Simulation summary

With HSE06, we obtain for Ca2RhNiZn (Imm2, No. 44) (under an applied pressure of 3 GPa) a calculated band gap of 0.00 eV.
With PBEsol+DMFT, we obtain for ScZnNiIn (F-43m, No. 216) a calculated band gap of 0.00 eV.
Calculations on BaPb2 (Pnma, No. 62) with PBEsol yield a calculated band gap of 0.00 eV.
Calculations on CuC2NH2Br (P-1, No. 2) (under biaxial strain of -2.4% in the (010) plane) with HSE06+D3(BJ) yield a calculated band gap of 2.15 eV.
In the lab, unstrained Mn3Ge (phase not stated) shows a band gap of 0 eV (a metal, no gap). With r2SCAN, we obtain for hexagonal Mn3Ge (P6_3/mmc, No. 194) (under biaxial strain of +1.6% in the (0001) plane) a calculated band gap of 0.00 eV.
In experiments on ZrNi5 (AuBe5 type, F-43m), the band gap is 0 eV (a metal, no gap). With HISS, we obtain for ZrNi5 (Cmmm, No. 65) a calculated band gap of 0.00 eV.
Calculations on KCu3O2 (P-3m1, No. 164) (at the lattice parameters of RbCu3O2) with HSE06 yield a calculated band gap of 2.68 eV.
As measured, Ta3Pt (Pm-3n) has a band gap of 0 eV (A15, a metal, no gap). Calculations on Ta3Pt (Pm-3n, No. 223) with r²SCAN+rVV10 yield a calculated band gap of 0.00 eV.
With PBE0, we obtain for In3P2Sb (I-4m2, No. 119) a calculated band gap of 1.21 eV.
With HISS, we obtain for Pt3Au6Zn2Hg (Cmm2, No. 35) a calculated band gap of 0.00 eV.
With HSE06, we obtain for ScHfSb (P4/nmm, No. 129) a calculated band gap of 0.00 eV.
Calculations on MgZn3S3Se (Amm2) (-1% biaxial strain in the (001) plane) with PBEsol yield a calculated band gap of 1.85 eV.
With HSE06, we obtain for CsRbNa2Ti2O6 (Amm2, No. 38) (+2.4% [100] uniaxial strain) a calculated band gap of 5.24 eV.
Calculations on Sr2Sc2O5 (C2/m, No. 12) (under an applied pressure of 2.5 GPa) with GW (G₀W₀@r²SCAN) yield a calculated band gap of 5.22 eV.
Experiment gives Zr3N4 (phase not stated) a band gap of 2.2 eV (approximate value). With SCAN0, we obtain for Zr3N4 (R-3m) a calculated band gap of 2.86 eV.
Calculations on Nb2Cr (I4/mcm, No. 140) with HISS yield a calculated band gap of 0.00 eV.
Calculations on Ti4CoCuAl4 (Amm2, No. 38) with r2SCAN yield a calculated band gap of 0.00 eV.
Calculations on ordered MgS0.75Te0.25 (R3m, No. 160) with HSE06 yield a calculated band gap of 2.10 eV.
With rMS-RPBEl, we obtain for In4BSb5 (Imm2, No. 44) (ε_biax = +1% in the (001) plane, all other strains zero) a calculated band gap of 0.00 eV.
With HSE06, we obtain for Ba2Cd4P2SbAs (I4mm) (on the lattice of Ba2Ca4P2SbAs) a calculated band gap of 0.00 eV.
With LDA, we obtain for NaRhBr6 (R-3, No. 148) a calculated band gap of 0.00 eV.
Calculations on Mg4ZnS3Se2 (R3m, No. 160) (under biaxial strain of +0.5% in the (0001) plane) with SCAN0 yield a calculated band gap of 4.26 eV.
With PBEsol+D3(BJ), we obtain for In2GaAlAsSb3 (Cm) a calculated band gap of 0.00 eV.
With HSE03, we obtain for CaLuTeSe (R3m) a calculated band gap of 0.00 eV.